Crystal	Symmetry	Theory	Remark	ΔHf [eV atom⁻¹]
Hf2SeTe5Zr	P3m1, No. 156	rVV10	-	-0.87
CSeTa2Te	P3m1, No. 156	MS-B86bl	doubtful: it includes the strain energy of another functional's geometry	-0.63
LiMn3NaTe4	Cm, No. 8	SCAN	doubtful: it includes the strain energy of another functional's geometry	-0.64
BaCaMo2O8	I-4, No. 82	PBEsol	-	-2.58
Br6K2V	Fm-3m, No. 225	r2SCAN	-	-1.54
GaNi4Ta	C2/m, No. 12	PBEsol	-	-0.33
ScBiSb2S3Te3	Pm	LDA	doubtful: it includes the strain energy of another functional's geometry	-0.59
Ir3PtRh3	R-3, No. 148	MACE-MPA-0 (machine-learned potential)	-	0.00
CaGeIn	P6_3/mmc, No. 194	N12	doubtful: it includes the strain energy of another functional's geometry	-0.30
ReS6Se2Sn2W	Cm, No. 8	r²SCAN+D3(BJ)	-	-0.33
Ag7AuGa2Sb	Cm	LDA	-	-0.02
Ge2HgTe8Zn3	C2, No. 5	BLYP+D3	doubtful: it includes the strain energy of another functional's geometry	-0.18
Ba4S3O	P-43m	r2SCAN	-	-2.25
Ba2IrO4	I4/mmm, No. 139	PBEsol	-	-1.96
InPt2Sc	P4/mmm, No. 123	SCAN+rVV10	doubtful: it includes the strain energy of another functional's geometry	-1.05
Sb2Se5	C2/m, No. 12	SCAN+rVV10	-	-0.07
Pb4Se3Te	Fmmm	HSE06	-	-0.56
Al2Ga2SSe4Te	P1, No. 1	r2SCAN	-	-0.81
CoNiPt2	Pmm2, No. 25	HSE06	doubtful: it includes the strain energy of another functional's geometry	-0.32
MnFe2Ni4Ga	Amm2	HSE06	doubtful: it includes the strain energy of another functional's geometry	-0.18
ZnCd2Te3	Cmc21	PET-MAD-S 1.6 (machine-learned potential)	-	-0.58
SrAu6Si	R-3m	PET-MAD-S 1.6 (machine-learned potential)	-	-0.30
CaSe6Y5	C2/m, No. 12	PBEsol	-	-1.89
AgCaGa4	C2/m, No. 12	r2SCAN	-	-0.26
KSbSr	P6_3/mmc, No. 194	PBEsol	-	-0.80
Ta5Se2	I4/mmm	r²SCAN+D3(BJ)	-	-0.46
La6GeTe3S2	C2/m	SevenNet-l3i5 (machine-learned potential)	-	-1.69
K2Rh2S3Se	Cm, No. 8	PET-OMat-S (machine-learned potential)	-	-0.75
Ga3Ge2PbSr3Zn6	Fmm2, No. 42	r2SCAN	-	-0.41
YCu4Ga6	P-6m2	MACE-MPA-0 (machine-learned potential)	-	-0.24
In2Se	P6_3/mmc, No. 194	r2SCAN	-	-0.37
NbNi2Al3	P4/mmm	HSE06	doubtful: it includes the strain energy of another functional's geometry	-0.64